Calculated properties

[RPBE on r2SCAN geometries] cubic ZrC (zirconium(IV) carbide) [Fm-3m], interstitial Pd atom (remark: not checked against measurements; it pushes an atom of C off its site): heat of solution of Pd from bulk palladium = 5.67 eV
[HSE06 on r2SCAN geometries] interstitial Sc in a-SiN:H with 20 at.% H, q = +2, midgap Fermi level, mean over the most stable site in each supercell (remark: not checked against measurements; the glass is a bond-switching model; the guest binds to a flaw of the glass in some cells): solution energy relative to a free scandium atom = -3.89 eV
[PBE0-D3(BJ) on r2SCAN+rVV10 geometries] amorphous phase of ZrSiO4, one Kr atom, most stable site in a single supercell, center 2.75 Å from the nearest unperturbed host atom, shortest guest–host distance d(Kr–O) = 2.93 Å (remark: not checked against measurements; a learned potential made the glass): ΔE_sol (free gas → dissolved state, negative if exothermic) = -0.02 eV
[RPBE on r2SCAN geometries] an extra Rh atom in amorphous W2N, relaxed from the largest voids, mean over sites (remark: not checked against measurements; a learned potential made the glass; the glass settled further at some sites; an estimate, as the glass settled further at some sites): insertion energy relative to bulk Rh = 0.07 eV
[r2SCAN+rVV10 on r2SCAN geometries] an extra Ir atom in amorphous TiSi2O6, charge +1, Fermi level at mid-gap, mean over cells' lowest sites (remark: not checked against measurements; a learned potential made the glass): insertion energy relative to bulk Ir = 3.08 eV, solution energy relative to a free iridium atom = -4.50 eV
[PBEsol on r2SCAN geometries] VN [P-6m2], Mo on V's site, rich limits set by the pure elements or spontaneous vacancies, ignoring other compounds (remark: not checked against measurements): solution energy of Mo under V-rich conditions, relative to bulk Mo = 1.19 eV, solution energy of Mo under N-rich conditions, relative to bulk Mo = -1.57 eV
[DFT (r2SCAN)] amorphous Ta2N with one added Cu atom, largest interstitial voids as initial sites, relaxed, arithmetic mean over sites (remark: not checked against measurements; a learned potential made the glass; an estimate, as the glass settled further at some sites): insertion energy relative to bulk Cu = 0.25 eV
[PBEsol on r2SCAN geometries] cubic Mo3Si (trimolybdenum silicide) [Pm-3n], substitutional Y impurity at the Mo site, chemical potentials bounded by the elemental phases or spontaneous vacancy formation, competing compounds not considered (remark: not checked against measurements): solution energy of Y under Mo-rich conditions, relative to bulk Y = 1.59 eV, solution energy of Y under Si-rich conditions, relative to bulk Y = 1.10 eV
[DD-PBE0 on r2SCAN geometries] an extra In atom in amorphous LaAlO3, charge +2, Fermi level at mid-gap, mean over cells' lowest sites (remark: not checked against measurements; a learned potential made the glass): solution energy relative to a free indium atom = -0.99 eV
[DFT (r2SCAN)] cubic RhAl (rhodium aluminide) [Pm-3m], substitutional Nb impurity at the Al site (remark: not checked against measurements): solution energy of Nb relative to bulk Nb and bulk Al = 2.23 eV
[DD-PBE0 on r2SCAN geometries] amorphous Si2N2O with one added Pt atom, q = +3, midgap Fermi level, mean over the most stable site in each supercell (remark: not checked against measurements; a learned potential made the glass; charge or spin leaves the guest in some cells; the guest binds to a flaw of the glass in some cells): solution energy relative to a free platinum atom = 3.11 eV
[RPBE on r2SCAN geometries] NbN [P-6m2], interstitial Rh (remark: not checked against measurements): heat of solution of Rh from bulk rhodium = 9.56 eV
[optB86b-vdW on r2SCAN geometries] orthorhombic RhSi (rhodium monosilicide) [Pnma], substitutional Pd impurity at the Si site (remark: not checked against measurements): solution energy of Pd relative to bulk Pd and bulk Si = 2.88 eV
[RPBE on r2SCAN geometries] cubic CoSi2 (cobalt disilicide) [Fm-3m], substitutional Nb impurity at the Co site, chemical potentials bounded by the elemental phases or spontaneous vacancy formation, competing compounds not considered (remark: not checked against measurements): solution energy of Nb under Co-rich conditions, relative to bulk Nb = 2.53 eV, solution energy of Nb under Si-rich conditions, relative to bulk Nb = 1.29 eV
[RPBE on rescaled r2SCAN geometries] cubic HfN (hafnium(III) nitride) [Fm-3m], argon trapped by the nitrogen vacancy, Ar with 6 Hf and 12 N neighbors, including vacancy formation, chemical potentials from gaseous Ar and pure N (remark: not checked against measurements): solution energy without ZPE correction = 12.67 eV, dissolution energy with r2SCAN zero-point correction = 12.71 eV
[optB86b-vdW on r2SCAN geometries] Nb4N3 [I4/mmm], interstitial Ge (remark: not checked against measurements): heat of solution of Ge from bulk germanium = 3.40 eV
[RPBE on r2SCAN geometries] Pd2Si [P-62m], interstitial Nb (remark: not checked against measurements; a lower, disordered structure isn't counted): heat of solution of Nb from bulk niobium = 1.25 eV
[RPBE on r2SCAN geometries] trigonal Nb2N (niobium subnitride) [P-31m], substitutional Os impurity at the N site, most stable of the symmetry-inequivalent sites (remark: not checked against measurements): solution energy of Os relative to bulk Os and N2 = 6.69 eV
[DFT (r2SCAN)] hexagonal HfB2 (hafnium diboride) [P6/mmm], substitutional Re impurity at the Hf site, chemical potentials bounded by the elemental phases or spontaneous vacancy formation, competing compounds not considered (remark: not checked against measurements; may not be converged with the cell's size): solution energy of Re under Hf-rich conditions, relative to bulk Re = 4.21 eV, solution energy of Re under B-rich conditions, relative to bulk Re = 1.00 eV
[PBEsol on rescaled r2SCAN geometries] cubic Pd (palladium) [Fm-3m], interstitial Br atom, energetically preferred site, Br with 6 neighboring Pd, referenced to Br2 gas (remark: not checked against measurements; run without spin, though r2SCAN would give the crystal moments; the small cell strains the interstitial, raising its energy): solution energy without ZPE correction = 4.19 eV, dissolution energy with r2SCAN zero-point correction = 4.23 eV
[DFT (r2SCAN)] Re [P63/mmc], O trapped at a vacancy, O next to 3 Re, including the vacancy's formation, O taken from H2O with release of H2 (remark: not checked against measurements): solution energy without ZPE correction = 3.60 eV, zero-point-corrected energy of solution ΔE_sol = 3.38 eV
[optB86b-vdW on r2SCAN geometries] RuSi [Pm-3m], Cr on Ru's site (remark: not checked against measurements; may not be converged with the cell's size): solution energy of Cr relative to bulk Cr and bulk Ru = 0.77 eV
[HSE06 on r2SCAN geometries] amorphous Y2O3 with one added In atom, q = +2, midgap Fermi level, mean over the most stable site in each supercell (remark: not checked against measurements; a learned potential made the glass; the glass settled further in some cells): solution energy relative to a free indium atom = -1.42 eV
[DFT (r2SCAN)] cubic ZrN (zirconium(III) nitride) [Fm-3m], substitutional Be impurity at the Zr site (remark: not checked against measurements): solution energy of Be relative to bulk Be and bulk Zr = 2.95 eV